Simulation summary

We ran r2SCAN on HSE06 geometries on Si-site vanadium paired with Si-site Mg in 4H-carborundum (4H polytype, charge -2, spin 1/2, on the quasi-cubic site of Si and the quasi-cubic site of Si, about C1 symmetry, nucleus: Si with 4 C at 1.85 to 1.89 Å, 3.1 Å from the atom with the most spin) (remark: the isotropic part lacks core polarization) and found that its isotropic ²⁹Si hyperfine parameter A$_{iso}$ is -31.7 MHz and its axial component b of the ²⁹Si hyperfine tensor (A∥ = a + 2b) is -1.61 MHz.